DFT results

dissociation of adsorbed H₂O into adsorbed OH and H on PF₃-precovered Ir(111) (2.9 PF₃ per nm²), 1.03 nm² cell by optB88-vdW//rev-vdW-DF2 (remark: the same calculation in rev-vdW-DF2 missed its lab check on clean surfaces' barriers) => barrier height from the adsorbed reactant to the transition state 0.84 eV, transition-state energy relative to the separately adsorbed products 0.56 eV, TS energy shift, covered minus clean surface, gas-referenced -0.01 eV
the reaction MoO2I2* → MoOI2* + O* on Mo(321) precovered with 16.2 B per nm², 1.11 nm² cell by rev-vdW-DF2 (remark: the saddle has no imaginary mode on a rigid slab; the surface itself rearranges; the search may have missed a lower arrangement of the layer) => Mo–O distance in the transition state, breaking bond 3.16 Å, net atomic Bader charges summed over the adsorbate in the transition state -1.80 e, zero-point energy correction to the forward activation energy 0.00 eV
near-interfacial oxygen vacancy in the SiO₂/Si(110) system, 3.4 Å into the amorphous SiO2 from interface 2, at a site bonded to 2 Si by HSE06 (remark: one site in one model; a metastable level; the carrier is trapped on other atoms nearby; its rebonding leaves an atom further out short of a bond; this method missed its lab check) => ε_vert(+1→+2) − EV(Si) 0.25 eV, E(q = +2, geometry of q = +1) − E(q = +2, relaxed geometry) 0.17 eV, offset ΔQ of the potential energy minima in the configuration coordinate diagram, +2/+1 2.8 amu^½ Å
(111) surface of TiN with a full NH overlayer where the next nitrogen layer would lie, Ti atom (in Cl2Ti; bonded to 2 Cl, and to 3 N of the surface) of the adsorbed product of the step N-TiCl3* + H → N-TiCl2* + HCl (earlier: TiCl4 binds at N-H and loses Cl as HCl), coverage 1.08 per nm² by RPBE ΔSCF on r2SCAN+rVV10 geometries (remark: not checked against measurements; an idealized termination; the product may have lower forms; less sure for a transition metal in a compound) => Ti 2p3/2 BE shift from Ti with 4 bonded Cl neighbors in TiCl₄ vapor (WF of the adsorbate-free surface added) -6.90 eV
rutile GeO₂ (P42/mnm) with a 3.12% F fraction on the O sublattice (2.2×10²¹ cm⁻³), periodic array of neutral dopants, at the undoped r2SCAN lattice by r2SCAN (remark: not checked against measurements) => average relative lattice constant change expected on relaxing the supercell 0.644 %, relative change in lattice parameter c on relaxing the cell 0.750 %, linear strain transverse to c on releasing the cell constraint 0.592 %, linear lattice strain per unit dopant concentration 2.88 Å³, calculated lattice-strain contribution to the doping-induced band gap change -0.273 eV
bare Al(111) surface, O atom (bonded to 3 Al of the surface; one of 2 alike) of the adsorbed product of the step O2 → O* + O* (O2 dissociates at its O-O bond), coverage 0.91 per nm² by RPBE ΔSCF on r2SCAN+rVV10 geometries (remark: its lab check passed, but had no case like this; the product may have lower forms) => BE(O 1s) relative to the Fermi edge with single-line experimental calibration 530.91 eV
the second transition state in the aqueous cleavage of the Si-O bond of Si-OH at a corner of the cube Si8O12, whose other corners bear H (a cluster model of SiO2) by acid hydrolysis with H3O⁺, 3 further explicit waters, etchant at 1 mol/L, associative path; at this point: Si-O breaks and 2 H transfers by ωB97M-V/SMD//B3LYP-D4 => Si-O Wiberg bond order (bond to the leaving group) 0.21, IAO partial charge of the central Si 1.93 e, net atomic charge of the leaving O from IAO population analysis -0.73 e
zinc-blende Si₀.₅Ge₀.₅, gold on the silicon site (Au_Si), an ordered alloy, charge +1, spin 1, about C1 symmetry by HSE06 (remark: the ground state is unsure) => total net spin on gold atoms 0.33 electrons, total net spin on germanium atoms 1.16 electrons, total net spin on silicon atoms 0.52 electrons
beta-Ga₂O₃, sulfur–vacancy defect pair (S_O–V_O), on the O site with 3 Ga neighbours at a mean 1.91 Å and the O site with 3 Ga neighbours at a mean 1.91 Å, net spin 1 μB at charge +1 and 0 μB at charge 0, in a metastable form at charge 0 by HSE06 + one-dimensional multiphonon theory (remark: one charge is never the lowest (negative U); near or past the s-wave limit, so it only shows fast capture; such values missed their lab check badly, and real capture can be far faster) => electron-capture cross section of the +1 charge state at 300 K, direct multiphonon process 4.1e-12 cm², electron-capture cross section of the +1 charge state at 150 K, direct multiphonon process 8.9e-12 cm², electron-capture cross section of the +1 charge state at 450 K, direct multiphonon process 2.4e-12 cm², direct multiphonon electron capture coefficient at 300 K for the defect in charge state +1 9.1e-05 cm³/s, Ea of the electron capture cross section around 300 K, defect initially in charge state +1 -0.03 eV
rutile cell of 16 TiO₂ formula units with substitution of 1 La for Ti and 1 Cl for O, lowest arrangement found, stress-free, space group Cm, the ideal rutile cell's axes a ≤ b by PBEsol on r2SCAN+rVV10 geometries (remark: not checked against measurements; the rutile cell can't hold a distortion that may lower it; its symmetry isn't settled) => mean Ti Born charge Z* parallel to a 5.46 e, site-averaged b-axis Born effective charge of titanium 5.46 e, mean titanium Born dynamical charge along c 6.93 e, mean La Born charge Z* parallel to a 4.24 e, site-averaged b-axis Born effective charge of lanthanum 4.24 e, mean lanthanum Born dynamical charge along c 5.50 e
atomic Al adsorbed on Al-terminated Al3Ta(110) precovered with 9.3 C per nm², 1.4 nm² cell by rev-vdW-DF2 (remark: the surface itself rearranges; the layer has a lower arrangement that the search missed; the search may have missed a lower arrangement of the layer; may include a further rebuilding of the surface) => nearest-neighbor distance from adsorbate Al to surface Al 2.59 Å, shortest Al-Ta distance (adsorbate Al, surface Ta) 2.95 Å
an α-In2Se3-type monolayer of In2Se2Te (Se-In-Se-In-Te from the bottom), the polar form is the one with its fourfold metal below, uniform polarization reversal at fixed lattice, starting with the fourfold metal below and sixfold above, s is the path length over all atoms by r2SCAN+rVV10 (remark: not checked against measurements; rough, as the gap is nearly or fully closed) => voltage of the top-side vacuum with respect to the bottom-side vacuum at a path length s of 5.07 Å 1.52 V